First-principles data

With HSEsol, we obtain for a (110)-oriented surface of Ta2MoPd (space group P4/mmm, no. 123) (11.4 Å thick layer) (remark: doubtful) a density of states N(E) averaged over approximately E_F ± 0.2 eV of 0.546 states/eV per atom.

Calculations on a (11-20)-oriented surface of MoRhCo2 (space group P3m1, no. 156) (6.6 Å thick layer) with r2SCAN+rVV10 yield a density of states N(E) averaged over approximately E_F ± 0.2 eV of 0.986 states/eV per atom, a spin polarization P close to the Fermi level of -30.99 % and a highest spin magnetic moment among all atomic sites of 2.175 μB.

With r2SCAN+SOC, we obtain for the (100) surface of ThRuSi3 (space group I4mm) (6.3 Å film) a density of states N(E) averaged over approximately E_F ± 0.2 eV of 0.376 states/eV per atom.

Calculations on the (11-20) surface of Fe2Co (space group P-6m2) (3.6 Å film) with PBEsol (remark: doubtful: the cells may differ in a second way, such as a distortion that only some of them made, so their differences needn't come from the stated change) yield a density of states N(E) averaged over approximately E_F ± 0.2 eV of 0.934 states/eV per atom and a spin polarization P close to the Fermi level of -55.66 %.

With optB88-vdW, we obtain for a (11-20)-oriented surface of TaMoN2 (space group P-6m2, no. 187) (5.7 Å thick layer) a density of states N(E) averaged over approximately E_F ± 0.2 eV of 0.446 states/eV per atom.

Calculations on a (100)-oriented surface of Sr2FeMoO6 (space group I4/m, no. 87) (5.5 Å thick layer) with PBEsol yield a density of states N(E) averaged over approximately E_F ± 0.2 eV of 0.282 states/eV per atom, a spin polarization P close to the Fermi level of -99.73 % and a highest spin magnetic moment among all atomic sites of 3.126 μB.

With HSE06, we obtain for a (311)-oriented surface of Ir2Si (space group Fm-3m, no. 225) (11.8 Å thick layer) a density of states N(E) averaged over approximately E_F ± 0.2 eV of 0.480 states/eV per atom.

With r²SCAN, we obtain for a (110)-oriented surface of TiAuCuIn (space group F-43m, no. 216) (4.5 Å thick layer) a density of states N(E) averaged over approximately E_F ± 0.2 eV of 0.842 states/eV per atom.